Crystal; Symmetry; System; Method; Remark; Result
C1 N1 Ti2; I41/amd, tetragonal; Ta–vacancy pair moving on the Ti sublattice, an ordered alloy; r2SCAN; -; "net Bader charge of the Ta atom in the transition state 2.16 e; m_Ta at the TS 0 μ_B; V_rel (saddle point) 6.6 Å^3; nearest tantalum-nitrogen distance at the transition state 1.92 Å; nearest tantalum-carbon distance at the transition state 2.22 Å"
added Ta atom in a-Ni60Nb40; -; relaxed from the largest voids, mean over sites; r2SCAN; a learned potential made the glass; "Bader charge of Ta at rest 0.72 e; volume enclosed by the zero-flux surfaces around Ta at its equilibrium site 15.1 Å^3; on-site magnetic moment of tantalum in its relaxed configuration 0 μ_B; first-neighbour distance of the Ta atom at its local energy minimum 2.43 Å"
an extra Ta atom in amorphous SiO2; -; charge 0, mean over cells' lowest sites; r2SCAN; a learned potential made the glass; "Ta Bader charge 1.97 e; total spin moment of the cell 1 μ_B"
tungstenite (tungsten disulphide); P63/mmc, hexagonal; Ta(W)–N(S), 2H polytype, at the measured lattice, charge 0, atom: Ta with 1 N at 2.03 Å and 5 S at 2.45 to 2.48 Å, part of the defect; r2SCAN; -; net Bader charge on Ta in the ground state 1.86 e
Ta on Ni's site in amorphous Ni50Ta50; -; mean over sites; r2SCAN; a learned potential made the glass; "Ta Bader charge 0.45 e; Ta Bader volume 15.7 Å^3; local moment on the Ta atom 0 μ_B; NN distance around Ta 2.42 Å"
bare Ta(110) surface; -; "surface Ta atom (bonded to 10 Ta, and to 2 Cl of the adsorbate; 0.1 Å above the adsorbate-free surface's top heavy atom; one of 2 alike) beside reacted MoCl5 (split into Mo (on Ta) and 5 × Cl (on Ta)), coverage 0.81 per nm²"; r²SCAN on r²SCAN+rVV10 geometries; other products may be lower; "Ta Bader charge (ground state) 0.20 e; final-state Bader charge of Ta, including the core-hole charge -0.47 e"